Calculated properties

We ran r2SCAN on HSE06 geometries on a vacant O site (Va_{O}) in θ-Al₂O₃ (charge -1, spin 1/2, on the O site with 3 Al at a mean 1.79 Å, about Cs symmetry, nucleus: O with 3 Al at 1.81 to 1.86 Å, 4.18 Å from the atom with the most spin, mean of 2 alike) (remark: in a test radical the isotropic part was over 25% off the all-electron value) and found that its isotropic hyperfine parameter a for ¹⁷O is -36.4 MHz and its ¹⁷O axial hyperfine parameter b with A∥ = a + 2b is -3.73 MHz.
When Ge at the Si position adjacent to Ge at the Si position (Ge_{Si}–Ge_{Si}) in α-quartz SiO₂ (space group No. 154) (charge -1, spin 1/2, about C1 symmetry, nucleus: O with 1 Si at 1.59 Å and 1 Ge at 1.79 Å, 1.79 Å from the atom with the most spin) is calculated with HSE06 (remark: this charge is never the stable one), the isotropic hyperfine parameter a for ¹⁷O is -31.8 MHz, the ¹⁷O axial hyperfine parameter b with A∥ = a + 2b is -4.12 MHz, the electric quadrupole interaction constant eQV_zz/h of O-17 is -5.74 MHz, the electric field gradient asymmetry parameter is 0.30, the net unpaired spin inside the atomic Voronoi polyhedron is 0.025 electrons and the l = 0 projected spin population in the atom's PAW sphere is 0.004 electrons.
We ran DD-PBE0 on HSE06 geometries on an interstitial Au atom (Auᵢ) in monoclinic HfO₂ (charge +2, spin 1/2, about Ci symmetry, nucleus: O with 3 Hf at 2.03 to 2.14 Å, 4.75 Å from the atom with the most spin, mean of 2 alike) (remark: this charge is never the stable one) and found that its isotropic hyperfine parameter a for ¹⁷O is -2.50 MHz, its ¹⁷O axial hyperfine parameter b with A∥ = a + 2b is -1.20 MHz, its electric quadrupole interaction constant eQV_zz/h of O-17 is 0.68 MHz and its net unpaired spin inside the atomic Voronoi polyhedron is 0.007 electrons.